DFT results

[HSE06] Ra2AuAs (space group Fm-3m): calculated least direct gap = 1.20 eV
[r2SCAN] La2ZrTiO4N2 (space group P21): formation energy = -2.98 eV per atom
[r2SCAN+rVV10] MgPdO3 (space group C2/m): density = 5.31 g/cm³, energy above competing phases = 66 meV/atom, cohesive energy = 4.45 eV/atom
[r2SCAN+rVV10] cubic MgSn₃Sb₃Te (space group #221): volume = 28.5 Å³ per atom
[BSE on r2SCAN] monoclinic (OF₂)(SF₆) (space group #9): linear dichroism of the O K edge = 21.49 Mb, depth of the O K edge's first peak under the conduction band by the Bethe-Salpeter equation = 9.3 eV
[r2SCAN] triclinic Sc₂Si₄O₁₁ (space group #2): net magnetic moment = 0.00 μB per atom
[r2SCAN] monoclinic Na₄B₅C₅ (space group #12): shear modulus = 76 GPa, Young's modulus = 191 GPa
[r2SCAN] monoclinic LaMg₅Sb₉Se₉S₁₁ (space group #8), (001) slab: surface energy = 0.10 J/m²